{"compound": "Pd2Al3", "space_group": "P-3m1", "system": "0.2 at.% excess Pd", "method": "r2SCAN + dilute-defect thermodynamics", "remark": "this method missed its lab check on diffusion in compounds; a lower path may exist", "effective activation energy at 300 °C of diffusion by the Al antisite-vacancy pair, formation plus migration (in the basal plane) [eV]": 5.03, "effective activation energy at 300 °C of diffusion by the Pd antisite-vacancy pair, formation plus migration (in the basal plane) [eV]": 4.00, "effective activation energy at 300 °C of diffusion by the divacancy, formation plus migration (in the basal plane) [eV]": 4.30}
{"compound": "amorphous Si₃₆F₈O₆₈ representing fluorosilicate glass (SiOF) with 7 at.% F", "system": "reaction Si-F + H2 → Si-H + HF of one molecule with one Si-F bond, at one 1.58 Å bond picked as typical, with the attacked Si bonded to F at 1.58, O at 1.60, O at 1.61 and O at 1.61 Å, and the leaving F to 1 Si, with the molecule beside it, before it reacts", "method": "r2SCAN+rVV10", "remark": "the glass is a bond-switching model", "distance from the attacked Si to the leaving F [Å]": 1.58, "distance from the attacked Si to the molecule's attacking H [Å]": 3.62, "distance from the molecule's attacking H to the transferred H [Å]": 0.75, "distance from the leaving F to the transferred H [Å]": 3.10}
{"compound": "W₃Ni₂N", "space_group": "P4₁32, cubic", "system": "r²SCAN geometry", "method": "r2SCAN+SOC + Boltzmann transport with a constant mean free path", "remark": "not checked against measurements", "transverse orbital magnetoresistance Δρ/ρ (averaged over three axes, with field times mean free path at 100 T nm) [%]": 2.7, "transverse orbital magnetoresistance Δρ/ρ (averaged over three axes, with field times mean free path at 1000 T nm) [%]": 62, "longitudinal orbital magnetoresistance Δρ/ρ (averaged over three axes, with field times mean free path at 100 T nm) [%]": 1.4, "longitudinal orbital magnetoresistance Δρ/ρ (averaged over three axes, with field times mean free path at 1000 T nm) [%]": 16}
{"compound": "gaseous BF3(thf)", "system": "name: trifluoro(tetrahydrofuran)boron", "method": "ωB97X-D3(BJ)", "largest F-B-O angle [degrees]": 104}
{"compound": "an O vacancy near the interface of HfO2/SiO2 on Si(001)", "system": "2.6 Å into the amorphous SiO2 from interface 4, the lower (001) face of Si against SiO2, at a site bonded to 2 Si", "method": "TASK", "remark": "one site in one model; one charge is only metastable; not converged with the cell's size; the same calculation in HSE06 missed its lab check", "transition level above valence band of Si (+2/+1) [eV]": -0.82}
{"compound": "bare (111) face of copper", "system": "SiH4 adsorbed, supercell area of 0.88 nm²", "method": "optB88-vdW//r2SCAN+rVV10", "remark": "not checked against measurements", "molecular adsorption energy (negative if bound) [eV]": -0.08}
{"compound": "amorphous Al₂O₃ with 7.2×10¹⁴ OH/cm²", "system": "inhibitor layer of benzoic acid (bound by PhCOOH + OH* → C7H5O2* + H2O), supercell area of 1.11 nm²", "method": "ωB97M-V//r2SCAN+rVV10", "remark": "r2SCAN+rVV10 missed its lab check on layers' densities and losses; one patch of a glass that a learned potential made; the slab has a lower form", "saturation coverage (until sites run out or further molecules gain over 1.0 eV less than the first) [molecules per nm²]": 4.5}
{"compound": "gas-phase dissociative ionization e⁻ + AlCl(OMe) → AlCl + OCH3⁺ (rearranged) + 2 e⁻", "method": "ωB97M-V//ωB97X-D3(BJ)", "remark": "not checked against measurements", "thermochemical threshold energy at 0 K [eV]": 9.75}